First-principles data

BeCd4Te5 [I-4], at 2 GPa / DFT (PBEsol) / lowest q = 0 optical phonon frequency ν_opt (minus sign if imaginary) 41.84 cm-1
CsRbThBaS4 [P2/m] / MACE-MPA-0 (machine-learned potential) / lowest q = 0 optical phonon frequency ν_opt (minus sign if imaginary) 41.52 cm-1
Se₂S [C2], biaxial ε∥ = +0.5%, (010) plane / HSE06+D3 / lowest q = 0 optical phonon frequency ν_opt (minus sign if imaginary) 84.53 cm-1
Ba2PbSnSe3S [Pm], +2% uniaxial strain along [001], other dimensions held / DFT (PBEsol) / lowest q = 0 optical phonon frequency ν_opt (minus sign if imaginary) 35.45 cm-1
Ca2Ag3 [Immm] / PET-OMat-S (machine-learned potential) / lowest q = 0 optical phonon frequency ν_opt (minus sign if imaginary) 53.43 cm-1
Ba₂InO₃Br [P4/nmm], biaxial ε∥ = -2%, (001) plane / DFT (r2SCAN) / lowest q = 0 optical phonon frequency ν_opt (minus sign if imaginary) 37.74 cm-1 / average high-frequency dielectric constant 3.936 / mean long-wavelength refractive index 1.984 / extraordinary minus ordinary refractive index -0.012
NaF₂H [P6₃/mmc] / DFT (PBEsol) / lowest q = 0 optical phonon frequency ν_opt (minus sign if imaginary) 39.54 cm-1 / average high-frequency dielectric constant 1.728 / mean long-wavelength refractive index 1.315 / extraordinary minus ordinary refractive index 0.075; vs lab value: NaF2H (R-3m): refractive index = 1.33 (single crystal, at 589 nm, along c)
chalcopyrite ZnSnAs2 [I-42d], -0.8% uniaxial strain along [001] / vdW-DF2 / lowest q = 0 optical phonon frequency ν_opt (minus sign if imaginary) 54.00 cm-1